Within DFT-PBEsol, Ta2NbVN4 in Pmm2 (remark: without LO-TO splitting) is found to have a highest-frequency Γ mode without LO–TO splitting of 661 cm^-1.
F₆MgTi in R3̄, no. 148 was studied in DFT-PBEsol (remark: doubtful: two programs disagree under PBEsol), where its atomic volume equals 14.3 Å³/atom.
Al₃NiTa₂ in R3̄m, no. 166 was studied in DFT-r2SCAN, where its ρλ along the c-axis equals 14.71 10⁻¹⁶ Ω m².
MgScTi in P4/nmm, no. 129 was studied in r2SCAN-L, where its enthalpy of formation equals 0.02 eV atom⁻¹.
Ag₄S₂Te₂Ti in C2, no. 5 was studied in mBJ, where its computed E_g equals 1.46 eV.
Within HSE06+D3(BJ), F₂H₄P₂Sn in C2/m, no. 12 is found to have a m_e* of 0.29 m0.
Within DFT-HSE06, AgS₂Sc in P4̄2₁m, no. 113 is found to have an atomic volume of 19.4 Å³/atom.
Within PET-OMat-S (machine-learned potential), Mo₅Ta₂Ti in I4/mmm, no. 139 is found to have a lowest zone-centre optic mode frequency (negative when imaginary) of 132.4 cm^-1.
CaYPt2 in P4/mmm was studied in optB88-vdW, where its computed E_g equals 0.00 eV.
Within DFT-PBEsol, AlCuRu in P4/nmm, no. 129 (on the lattice of FeCuAl) is found to have a lowest zone-centre optic mode frequency (negative when imaginary) of 141.1 cm^-1.
Li2CdSnS3Se in Cm was studied in DFT-HSE06, where its enthalpy of formation equals -0.96 eV atom⁻¹.
Pd2AgS3 in P-3m1 was studied in DFT-PBEsol, where its atomic volume equals 17.6 Å³/atom.
CdNa₂Se₄Si in I4̄2m, no. 121 was studied in PBEsol+D4, where its enthalpy of formation equals -0.74 eV atom⁻¹.
Within DFT-r2SCAN, Ag₄CuRh in Pmmm, no. 47 is found to have a lowest zone-centre optic mode frequency (negative when imaginary) of 51.66 cm^-1.
ScGaN2 in Amm2 was studied in PET-OMAD-S (machine-learned potential), where its atomic volume equals 10.4 Å³/atom.
Within DFT-HSE06, ordered ScSi₁.₅Ge₀.₅ in R3̄m, no. 166 is found to have a computed E_g of 0.00 eV.